Calculated properties

cubic BaZrO3 (space group Pm-3m), shear strain of +4.5% between the [110] and [001] directions | r2SCAN meta-GGA | mean nearest-neighbour (NN) spacing: 2.268 angstrom | shortest bond length from Zr to its first coordination sphere: 2.103 angstrom | maximum first-shell bond length around zirconium: 2.103 angstrom
ZrGeS3Te (space group P3m1), on the lattice of ZrSnS3Te | r²SCAN+rVV10 | mean nearest-neighbour (NN) spacing: 2.592 angstrom | average nearest-neighbor distance at the 6-coordinate Ge site: 2.523 angstrom
ScPt2Al3 (space group P6/mmm), at the lattice parameters of YPt2Al3 | r2SCAN meta-GGA | mean nearest-neighbour (NN) spacing: 2.687 angstrom | average nearest-neighbor distance at the 18-coordinate Sc site: 3.304 angstrom
C40 CrSi2 (space group P6_222), -3% (0001) biaxial strain, out-of-plane dimension fixed | HSE06 hybrid DFT | mean nearest-neighbour (NN) spacing: 2.421 angstrom | shortest bond length from Si to its first coordination sphere: 2.420 angstrom | maximum first-shell bond length around silicon: 2.440 angstrom
Ir2Au (space group Fd-3m), at the lattice parameters of Ni2Au | r2SCAN meta-GGA | mean nearest-neighbour (NN) spacing: 2.511 angstrom | average nearest-neighbor distance at the 6-coordinate Ir site: 2.374 angstrom
YNiAs (space group P6_3mc), at the lattice parameters of YPdAs | r2SCAN meta-GGA | mean nearest-neighbour (NN) spacing: 2.681 angstrom | average nearest-neighbor distance at the 3-coordinate Ni site: 2.489 angstrom
Cu2Ni3Sn2 (space group R-3m), at the lattice parameters of Au2Ni3Sn2 | r2SCAN meta-GGA | mean nearest-neighbour (NN) spacing: 2.565 angstrom | average nearest-neighbor distance at the 11-coordinate Cu site: 2.803 angstrom
In3Al3As2Sb4 (space group P3m1), at the lattice parameters of In3Al3P2Sb4 | r2SCAN meta-GGA | mean nearest-neighbour (NN) spacing: 2.617 angstrom | average nearest-neighbor distance at the 4-coordinate As site: 2.596 angstrom
MgMnCo2 (space group P4/mmm), -2.25% biaxial strain in the (001) plane, other dimensions held | r2SCAN meta-GGA | mean nearest-neighbour (NN) spacing: 2.441 angstrom | shortest bond length from Co to its first coordination sphere: 2.380 angstrom | maximum first-shell bond length around cobalt: 2.799 angstrom
TiV2Si2C5 (space group P3m1), at the lattice parameters of TiNb2Si2C5 | r2SCAN meta-GGA | mean nearest-neighbour (NN) spacing: 1.980 angstrom | average nearest-neighbor distance at the 4-coordinate V site: 2.007 angstrom
Si5CGe4 (space group I-4m2), shear strain of +1.2% between the [110] and [001] directions | r2SCAN meta-GGA | mean nearest-neighbour (NN) spacing: 2.274 angstrom | shortest bond length from Si to its first coordination sphere: 2.101 angstrom | maximum first-shell bond length around silicon: 2.361 angstrom
AlGeSb (space group R-3m), at the lattice parameters of GaGeSb | r2SCAN meta-GGA | mean nearest-neighbour (NN) spacing: 2.571 angstrom | average nearest-neighbor distance at the 4-coordinate Al site: 2.605 angstrom